LAK on r2SCAN geometries run on amorphous In-Zn oxide (In:Zn = 5:1), O atom (bonded to 3 In; 2.54 Å from the defect) at an O vacancy holding two H (charge +2; as one H on metal and a hydroxyl; the missing O was bonded to 3 In; nearest metals In at 1.9 Å, In at 2.2 Å, In at 2.7 Å, In at 3.1 Å and In at 3.3 Å) (remark: such values missed their lab check; a learned potential made the glass) finished: C_Q(¹⁷O) = 2.75 MHz
HSE run on rutile tin dioxide (P4_2/mnm, No. 136), O-site N next to Sn-site Sb, charge +1, spin 1/2, about Cs symmetry, nucleus: Sb with 5 O at 1.98 to 2.01 Å and 1 N at 2.07 Å, part of the defect, 2.07 Å from the atom with the most spin (remark: the isotropic part lacks core polarization) finished: principal component of the ¹²¹Sb hyperfine A tensor with the lowest absolute value = -234 MHz, intermediate-magnitude principal value of the ¹²¹Sb hyperfine tensor = -238 MHz, antimony-121 hyperfine interaction principal value of greatest magnitude = -265 MHz
LAK on r2SCAN geometries run on amorphous InGaO_x (In/Ga = 1/1), O atom (bonded to 1 In and 2 Ga; 2.47 Å from the defect) at an O vacancy (charge +2; the missing O was bonded to 1 In and 3 Ga; nearest metals Ga at 2.2 Å, Ga at 2.3 Å, Ga at 2.3 Å, In at 2.7 Å and Ga at 3.0 Å) (remark: such values missed their lab check; a learned potential made the glass) finished: C_Q(¹⁷O) = 4.13 MHz
r2SCAN with a full core hole run on amorphous Ga-Zn oxide (Ga:Zn = 1:1), O atom (neighbours Zn at 1.86 Å (which has 5 O), Ga at 1.88 Å (5 O), Zn at 1.94 Å (5 O)), defect-free, quenched sample 8, 1 eV broadening, energy scale calibrated to ZnO's measured peak (remark: such values missed their lab check; a learned potential made the glass) finished: oxygen K-edge XAS onset (0.25 Mb cross-section threshold) = 532.14 eV, normalized first moment of the O K-edge XAS spectrum over 528–548 eV = 538.86 eV, O K-edge XAS peak position (1st of 2 peaks) = 534.9 eV, photon energy of O K-edge absorption peak 2 of 2 = 546.5 eV
r2SCAN+rVV10 run on lone V ad-atom directly on GaN(10-10), with no layer in between (remark: this method missed its lab check on metal adatoms; a lower site may have been missed; the adatom is metastable, as it's lower once it enters or rearranges the surface; functionals disagree on its spin) finished: E_b of the adatom relative to the free atom (negative = bound) = -3.540 eV
r2SCAN molecular dynamics run on bare MgO(100), one impact of a neutral 15 eV Ar atom, incident along the normal, aimed at a point 0.1 Å from the highest atom, which is O, on a line that passes 0.09 Å from O at the top and 0.10 Å from Mg 2.1 Å below the top, slab at 0 K, depths below the host's highest atom, negative above it (remark: one trajectory, not a mean) finished: instantaneous depth of the bombarding particle 1.3 fs into the trajectory = -3.54 angstrom, instantaneous depth of the bombarding particle 8.9 fs into the trajectory = -2.89 angstrom, instantaneous depth of the bombarding particle 16.7 fs into the trajectory = -2.24 angstrom, instantaneous depth of the bombarding particle 25.2 fs into the trajectory = -1.61 angstrom, instantaneous depth of the bombarding particle 27.3 fs into the trajectory = -1.48 angstrom, instantaneous depth of the bombarding particle 52.2 fs into the trajectory = -1.05 angstrom
r²SCAN run on indium oxide (Ia-3, No. 206), bixbyite-type, (011)[100] shear, remaining stresses relaxed finished: length of the most stretched In–O bond at 0% shear strain = 2.228 angstrom, length of the most stretched In–O bond at 1.4% shear strain = 2.241 angstrom, length of the most stretched In–O bond at 3.5% shear strain = 2.262 angstrom, length of the most stretched In–O bond at 7% shear strain = 2.304 angstrom, length of the most stretched In–O bond at 10.5% shear strain = 2.355 angstrom, length of the most stretched In–O bond at 14% shear strain = 2.417 angstrom
RPBE//rev-vdW-DF2 run on reaction Co(tmeda)Cl2(g) + CH3CH2OH(g) → Co(s) + tmeda(g) + CH3CHO(g) + 2 HCl(g), tmeda: tetramethylethylenediamine (remark: this method missed its lab check, putting depositions too far uphill) finished: electronic energy of reaction = 1.27 eV, reaction free energy at 200 °C with each gas at 1 bar = -0.42 eV, reaction free energy at 300 °C with each gas at 1 bar = -0.70 eV, reaction free energy at 400 °C with each gas at 1 bar = -0.98 eV